Calculated properties

| Compound | Symmetry | Functional | Softest optical mode frequency at q = 0 (negative if unstable) [1/cm] |
|---|---|---|---|
| CaSn2S3 | P-3m1 | DFT (PBEsol) | 57.43 |